## F₃V (space group C2/c)
r2SCAN+U results
field gradient Vzz (V): -7.92 ×10²¹ V/m²
field gradient's asymmetry (V): 0.26
quadrupole coupling size (V): 9.95 MHz
highest NQR line (V): 2.12 MHz

## m = 4 monophosphate tungsten bronze O₈PW₂
r2SCAN+U results
interband ε2 (0.5 eV): 0.64
interband ε2 (0.75 eV): 0.30
interband ε2 (1 eV): 0.36
interband ε2 (1.25 eV): 2.1
interband ε2 (1.5 eV): 3.2
interband ε2 (2 eV): 2.4

## AgPd₂Se₃ (space group P3̄m1)
r2SCAN results
shear modulus: 19.2 GPa
Young's modulus: 52.2 GPa
Poisson ratio: 0.36
density: 7.52 g/cm³
hydrostatic bulk modulus: 61.0 GPa
universal anisotropy index: 1.5

## CrMgS₄Sc (space group Imma)
r2SCAN results
gap slope with pressure: 1.1 meV/GPa
calculated gap slope with log volume: -0.09 eV
log moment slope with log volume: 0.33
hydrostatic bulk modulus: 79.7 GPa

## S₆Sn₂TaTl₃ (space group C2/m)
r2SCAN+rVV10 results
volume: 24.5 Å³/atom

## Ba₂BiOSbSr₂ (space group I4mm)
r2SCAN shifted to the HSE06 gap + spin-orbit coupling results
calculated onset above band gap: 0.07 eV
onset of direct absorption at 10 per μm: 2.13 eV
direct absorption at 589 nm: 9.4 per μm
efficiency of an ideal solar cell 0.5 μm thick by direct absorption: 17.5 %

## Ga₂Ir₂Mg (space group P4/mbm)
r2SCAN results
nearest neighbours (Ir–Ga): 2.53 Å
nearest neighbours (Mg–Ir): 2.75 Å

## C₁₆H₃₈N₄O₄ (space group P1̄)
r2SCAN+rVV10 results
electrons per atom (filled shells, N 2p): 4.2
band centre from the valence band top (filled shells, N 2p): -4.47 eV

## C8H8HgN4S2 (space group Fdd2)
r2SCAN+rVV10 results
mean Bader basin volume (Hg): 21.6 Å³
mean Bader basin volume (C): 9.4 Å³
mean Bader basin volume (N): 17.7 Å³
mean Bader basin volume (H): 6.1 Å³
mean Bader basin volume (S): 28.7 Å³

## Br₆InNaSn₂ (space group P1)
r2SCAN results
r2SCAN gap without the coupling: 2.74 eV

## Hf₆NbZn₅ (space group Immm)
r2SCAN results
absorption of a small sphere in water (400 to 700 nm): 12 μm²/μm³
absorption of a small sphere in water (700 to 1350 nm): 4.2 μm²/μm³

## L10 MnPd (space group P4/mmm)
r2SCAN results
interband ε2 (3 eV): 14
interband ε2 (5 eV): 6.0

## As₂IrLa₂O₂Pd (space group P4̄m2)
r2SCAN results
volume: 18.6 Å³/atom

## GeO₆TeZn (space group P312)
HSE06 results
calculated least direct gap: 4.07 eV
calculated band gap with spin-orbit coupling: 3.93 eV
calculated least direct gap with spin-orbit coupling: 4.08 eV

## LaYIrO6 (space group P-31c)
r2SCAN results
electrons per atom (filled shells, Ir 5d): 6.0
band centre from the valence band top (filled shells, Ir 5d): -5.01 eV
electrons per atom (filled shells, O 2p): 4.8
band centre from the valence band top (filled shells, O 2p): -2.65 eV

## In₄PdSc₅ (space group P4/mmm)
r2SCAN results
colour CIELAB (L*): 74
colour CIELAB (a*): -1
colour CIELAB (b*): -1
colour CIELAB (C*): 2